Simulation summary

1. alpha-MoO3 [Pnma], Ge substituting for O (site 1 of 3), 4.17% Ge: HSE06 (remark: doubtful: the moment doesn't fit the electron count, so bands are partly filled on this k-mesh) calculated electronic gap between occupied and empty levels 0.000 eV, total spin magnetic moment of the cell 1.5 Bohr magnetons, maximum site-projected spin moment 0.396 Bohr magnetons
2. chalcopyrite MgSiAs₂ [I4̄2d], Pd dopant on a Mg site, substituted fraction x = 1/16: DD-RSH-CAM calculated electronic gap between occupied and empty levels 1.208 eV
3. Ba₆Sr₂Pd [Fm3̄m], neutral vacancy on the Sr sublattice, calculated in a cell of 36 atoms: r²SCAN+D3(BJ) (remark: doubtful: the moment doesn't fit the electron count, so bands are partly filled on this k-mesh) calculated electronic gap between occupied and empty levels 0.000 eV
4. GaAlSb₂ [P4̄m2], Ge dopant on a Ga site (site 1 of 2), substituted fraction x = 1/6: PBEsol calculated electronic gap between occupied and empty levels 0.000 eV